V₁₆AlIn (C2/m, no. 12) was studied in DFT (PBEsol), where its mean density of states in a window of roughly ±0.4 eV centred on EF equals 1.269 states/eV per atom and its energy relative to the composition-weighted average of V₈Al and V₈In in their I4/mmm forms equals 2.546 meV/atom.

NaCa₃Bi₂H (Immm, no. 71) was studied in DFT-LDA (remark: doubtful: it includes the strain energy of another functional's geometry), where its formation energy from the elements equals -0.89 eV atom⁻¹.

Within PET-OMat-S (machine-learned potential), a (0 0 1)-oriented surface of Cu₂RhSe₄ (P2/m, no. 10) (thickness t = 17.1 Å) is found to have a γ_surf of 0.43 J/m2.

A neutral Mo-on-Ta antisite (next to 6 Se) in TaMoSe3Te (Pmm2) (24-atom cell) was studied in optB88-vdW (remark: doubtful: the cell's symmetry or starting geometry may have kept it from a lower structure), where its mean density of states in a window of roughly ±0.4 eV centred on EF equals 0.579 states/eV per atom.

Within BEEF-vdW, Mg₅Rh₄In (P4/mmm, no. 123) is found to have a mean density of states in a window of roughly ±0.4 eV centred on EF of 0.523 states/eV per atom.

Within SevenNet-0 (machine-learned potential), the point defect Fe_Rh in NbRhCo₂ (P4/mmm, no. 123) (sublattice concentration 1/8) is found to have a substitution energy E_sub of 0.21 eV.

The point defect Cᵢ (q = 0) in Co₄NiCu (R3, no. 146) (24-atom simulation cell, with respect to the elemental phases) was studied in DFT (r2SCAN) (remark: doubtful), where its defect formation enthalpy ΔHf equals 1.59 eV.

A (0 1 0)-oriented surface of Hg₂SeTe (Pmn2₁, no. 31) (thickness t = 9.0 Å) was studied in DFT (r2SCAN), where its electron affinity equals 4.48 eV.